## ordered CsCaP₀.₅As₀.₅ (P4mm), point defect Ag_Ca, 1/8 substitution
r²SCAN+D4 results
total magnetization of the cell: 0.999 Bohr magnetons
maximum spin magnetic moment on a single atom: 0.131 Bohr magnetons

## MgS (P4₂/mnm), point defect P_S, 1/16 substitution
DFT (PBEsol) results
total magnetization of the cell: 0.999 Bohr magnetons
maximum spin magnetic moment on a single atom: 0.307 Bohr magnetons